Task: estimate the r2SCAN+rVV10 result for orthorhombic NbVS4 in Pmma.
Answer: maximum local magnetic moment 1.13 Bohr magnetons, saturation magnetic polarisation J_s 0.00 T and energy change from FM to the most stable non-FM ordering -11 meV per magnetic atom